- CrPt4Ni3 [I4/mmm], -2.4% uniaxial strain along [001]: HSE06 electronic density of states near the Fermi level (within about 0.2 eV) 0.371 states/eV per atom, spin polarisation near the Fermi level -45.96 %, largest local spin magnetic moment μ_spin 3.017 μB
- Co2Cu3Ti3 [P-62m, hexagonal]: BLYP electronic density of states near the Fermi level (within about 0.2 eV) 0.659 states/eV per atom
- CoHgS2 [P63/mmc, hexagonal], in the unit cell of AuCoS2: LDA electronic density of states near the Fermi level (within about 0.2 eV) 0.470 states/eV per atom
- CLaSi2Ta2 [P4/mmm, tetragonal]: PBEsol electronic density of states near the Fermi level (within about 0.2 eV) 0.535 states/eV per atom
- Au2B2Sr [Fddd, orthorhombic]: vdW-DF3-opt2 electronic density of states near the Fermi level (within about 0.2 eV) 0.384 states/eV per atom
- tetragonal BMo2: LAK electronic density of states near the Fermi level (within about 0.2 eV) 0.600 states/eV per atom
- Hf5O2Zn2Zr [Amm2, orthorhombic]: OFR2 electronic density of states near the Fermi level (within about 0.2 eV) 0.598 states/eV per atom
- UV2 [Fd-3m, cubic], +4.5% [001] uniaxial strain, lateral dimensions fixed: r2SCAN electronic density of states near the Fermi level (within about 0.2 eV) 1.916 states/eV per atom, strain energy per atom 22.27 meV/atom, σ (uniaxial, tension positive) 9.378 GPa